Crystal & Symmetry & Method & Result \\
\hline
tetragonal Ti-Co-Rh compound Ti$_{3}$Co$_{2}$Rh & P4/mmm & r2SCAN & 3d orbital population per Ti atom (occupied states) 2.9; centroid of the occupied Ti 3d PDOS (E$_{F}$ = 0) -2.48 eV; 3d orbital population per Co atom (occupied states) 7.8; centroid of the occupied Co 3d PDOS (E$_{F}$ = 0) -2.76 eV; 4d orbital population per Rh atom (occupied states) 8.3; centroid of the occupied Rh 4d PDOS (E$_{F}$ = 0) -3.71 eV \\
KCuHg2Br6 & P1 & r2SCAN+rVV10 & 4p orbital population per Br atom (occupied states) 5.5; mean energy of the filled bromine 4p states measured from the valence band edge -3.02 eV \\